First-principles data

At the PBEsol level, TiSi4C5 (I-4) ((001) in-plane biaxial strain of +3.6%, no out-of-plane cell relaxation) shows a lowest optical phonon at the zone centre (negative if imaginary) of 278.9 cm⁻¹, a mean electronic relative permittivity of 10.03, a long-wavelength refractive index (mean over directions) of 3.167 and a birefringence (extraordinary less ordinary index) of -0.036.
According to HSE06, the Sc-Hf-Ru compound Sc2HfRu2 (P-3m1) has a bulk modulus of 122 GPa.
According to CAM-B3LYP, NaHS (P21/m) has a calculated band gap of 7.3 eV.
According to PBEsol, SrSnHgO2Br2 (Cm) has a static dielectric constant of 17.
According to PBEsol, In2Al2AsP3 (R3m) has a lowest optical phonon at the zone centre (negative if imaginary) of 41.04 cm⁻¹, a mean lattice thermal conductivity at 300 K of 20.30 W/(m K), a lattice thermal conductivity across the c axis at 300 K of 24.92 W/(m K) and a mean lattice thermal conductivity at 300 K with a single isotope of each element of 20.35 W/(m K).
According to SOGGA, the hafnium tantalum nitride Hf3TaN (Pm-3m) has a density of states within about 0.2 eV of the Fermi level of 0.557 states/eV per atom.
At the PBEsol level, Cs3CuF6 (P-1) shows a net magnetic moment of 0.2 μB/atom.
At the HISS level, the Mg-Zn-Al compound MgZnAl (Imma) shows a density of states within about 0.2 eV of the Fermi level of 0.308 states/eV per atom.
At the r2SCAN level, the sodium strontium indium fluoride NaSrInF6 (P312) shows a lattice constant a of 5.668 Å, a lattice constant c of 5.141 Å, a density of 3.940 g/cm³, a mean distance to the nearest neighbour of 2.143 Å, a shortest distance from Sr to its first shell of neighbours of 2.441 Å and a longest distance from Sr to its first shell of neighbours of 2.441 Å.
At the PBEsol level, the Ag-Cu-Sn compound Ag2CuSn (Imm2) shows a transverse speed of sound in a polycrystal of 1.591 km/s and an elastic Debye temperature of 209.1 K.
At the PET-OMat-S (machine-learned potential) level, TaVN2 (P-6) shows an elastic constant C44 of 175.4 GPa, a Poisson's ratio (Hill average) of 0.273, a longitudinal speed of sound in a polycrystal of 7.127 km/s, a transverse speed of sound in a polycrystal of 3.983 km/s and an elastic Debye temperature of 601.1 K.
According to LDA, Cd3Zn2SeTe4 (R3m) (remark: doubtful: the gap is so narrow that the bands may be inverted) has a hole mass (harmonic mean over directions) of 0.111 m_e.
At the DD-PBE0+SOC level, Lu2B2O4SeS (Cm) shows a calculated smallest direct gap of 5.026 eV.
At the PBEsol level, MgAs2S6 (C2/m) shows a volume of 21 Å³/atom.
At the PET-OMAD-S (machine-learned potential) level, Ba3Se2Te (P-3m1) shows an elastic constant C44 of 28.48 GPa, a Poisson's ratio (Hill average) of 0.268, a longitudinal speed of sound in a polycrystal of 3.433 km/s, a transverse speed of sound in a polycrystal of 1.932 km/s and an elastic Debye temperature of 191.4 K.
According to HSEsol, the Nb-Ni-Pt compound NbNiPt (C2/c) (+4.5% isotropic strain within the (001) plane) has a density of states within about 0.2 eV of the Fermi level of 0.506 states/eV per atom, an energy relative to the unstrained cell of 75.68 meV/atom and a mean in-plane stress, positive in tension of 17.41 GPa.
According to PBEsol, the indium gallium aluminum arsenide In3GaAlAs5 (Cm) has a mean distance from In to its 4 nearest neighbours of 2.624 Å.
At the LDA level, the barium hafnium sulfide Ba2HfS4 (I4/mmm) shows a calculated band gap of 0.5 eV.
According to HSE06, the lithium vanadium sulfide LiVS3 (P1) has a highest zone-centre vibration of the computed cell of 578.1 cm⁻¹.
According to PET-OMat-S (machine-learned potential), the silver mercury aluminum telluride AgHg2AlTe4 (I-42m) (at p = 3 GPa) (remark: without LO-TO splitting) has a highest zone-center phonon frequency of 312 cm-1.
At the PBEsol level, Sn5GeSi3C (Cm) shows a density of states within about 0.2 eV of the Fermi level of 0.068 states/eV per atom.
At the r2SCAN level, the Nb-Ru compound Nb2Ru (P-3m1) (at p = 8 GPa) shows a change in volume of -3.228 %.
At the HISS level, In6P3AsSb2 (P3m1) shows a mean electron effective mass of 0.06 m_e.
At the MACE-MPA-0 (machine-learned potential) level, B2PN (P-4m2) (remark: doubtful: it relaxed to a cell whose proportions differ from the given one's by over 8%; without LO-TO splitting) shows a highest zone-center phonon frequency of 607 cm-1.